Nb4VBi2 (I4/mmm) / r²SCAN / crystallographic density D<sub>x</sub> 9.20 g cm⁻³ / energy relative to the most stable decomposition products 89 meV atom⁻¹ / E<sub>coh</sub> 4.97 eV per atom / electronic density of states at the Fermi level N(E<sub>F</sub>) 0.67 per eV per atom
SnPbHf<sub>5</sub>B<sub>8</sub> (P3m1) / r²SCAN / bulk modulus K 139 GPa
Sr2CoRuO6 (P4/mbm) / PBEsol / site magnetic moment (max.) 1.97 μ_B / μ_0M_s 0.00 T / unsigned degree of spin polarisation at E<sub>F</sub> 0.00 % / magnetic energy difference ΔE = E<sub>other</sub> − E<sub>FM</sub> (lowest-energy other order) -25 meV per magnetic atom
VAlN<sub>2</sub> (P6<sub>3</sub>/mmc) / r²SCAN / crystallographic density D<sub>x</sub> 5.30 g cm⁻³ / energy relative to the most stable decomposition products 127 meV atom⁻¹ / E<sub>coh</sub> 5.83 eV per atom
Cd(NH<sub>3</sub>)<sub>4</sub>C<sub>2</sub>O<sub>4</sub> (P-1) / r²SCAN+rVV10 / bulk modulus K 17 GPa
ZrZnK<sub>2</sub>SeS<sub>3</sub> (P1) / r²SCAN / volume per atom 29.4 Å³/atom
half-Heusler SnPtTi / r²SCAN+rVV10 / net magnetic moment μ 0.00 μB per atom
Os<sub>2</sub>RuZr<sub>3</sub>B<sub>3</sub> (Pmma) / r²SCAN (remark: with spin-orbit coupling) / energy relative to the most stable decomposition products 52 meV atom⁻¹
titanium monosilicide (TiSi) (Cmcm), (010) slab / r²SCAN / electron work function 3.48 eV
K2ZrO2(O2) (Cmcm) / r²SCAN / ΔH<sub>f</sub> -2.31 eV per atom
Al<sub>3</sub>Ga<sub>3</sub>Au<sub>4</sub>Ag<sub>2</sub>O<sub>12</sub> (Pc) / HSE06 / net magnetic moment μ 0.00 μB per atom
NbReO6 (P-421m) / r²SCAN+rVV10 / net magnetic moment μ 0.00 μB per atom
SrMgS2 (R-3m) / r²SCAN+rVV10, without spin-orbit coupling, averaged at 300 K, over all directions / mean hole effective mass m<sub>h</sub>* 0.66 m_0
Mg<sub>4</sub>SrGe<sub>3</sub> (P4/mmm) / r²SCAN / ΔH<sub>f</sub> -0.46 eV per atom
CaMg2AsP (Pnma) / HSE06 with spin-orbit coupling where it matters, at 300 K / HSE06 density-of-states hole mass m<sub>dh</sub> 1.82 m_0
AlCsSi (P4/nmm) / r²SCAN+rVV10 / ΔH<sub>f</sub> -0.14 eV per atom
Th<sub>4</sub>Ge<sub>3</sub>Bi (Cmcm) / r²SCAN+rVV10 / ΔH<sub>f</sub> -0.78 eV per atom
Li4NiFeSc4O10 (C2/c) / r²SCAN+U / ΔH<sub>f</sub> -2.91 eV per atom
Tl2Ag2TiTe4 (P42/mcm) / r²SCAN+rVV10 / crystallographic density D<sub>x</sub> 6.94 g cm⁻³ / E<sub>coh</sub> 3.31 eV per atom
Ge<sub>3</sub>Te<sub>5</sub> (P-3m1), (10-11) slab / r²SCAN / electron work function 4.73 eV
SiBrCl (Cmcm), (010) slab / r²SCAN+rVV10 / surface energy σ 0.05 J/m2
NaCa12Sn4SbTe18 (Cm) / r²SCAN / crystallographic density D<sub>x</sub> 4.81 g cm⁻³ / energy relative to the most stable decomposition products 18 meV atom⁻¹ / E<sub>coh</sub> 3.68 eV per atom
SnCuIrHf (F-43m) / r²SCAN / ΔH<sub>f</sub> -0.49 eV per atom
Pt<sub>2</sub>Ir<sub>2</sub>Rb<sub>2</sub>GeSiAs<sub>2</sub> (C2) / PBEsol / ΔH<sub>f</sub> -0.42 eV per atom
Heusler LiNi2Ge (Fm-3m), (110) surface / RPBE / H adsorption energy (RPBE) -0.66 eV / OH adsorption energy (RPBE) -0.63 eV / RPBE-calculated ΔE<sub>ads</sub>(H) − ΔE<sub>ads</sub>(OH) -0.03 eV
sodium cuprate(III) (NaCuO<sub>2</sub>) (Cmcm), (110) slab / r²SCAN / ionization energy 4.71 eV
Tl<sub>3</sub>SbS<sub>3</sub> (R3m), (21-31) slab / r²SCAN+rVV10 / surface energy σ 0.37 J/m2
LaSc2O4 (Cmcm), (001) surface / r²SCAN / surface energy σ 1.29 J/m2
(NH4)3KSn4F12 (P1) / r²SCAN / bulk modulus K 10 GPa
IrBaO<sub>2</sub> (Cmcm) / r²SCAN / volume per atom 17.3 Å³/atom
NiPtAl2 (Fm-3m) / r²SCAN / net magnetic moment μ 0.00 μB per atom
VO<sub>10</sub>N<sub>3</sub> (P2<sub>1</sub>/c), (010) slab / r²SCAN+rVV10 / surface energy σ 0.11 J/m2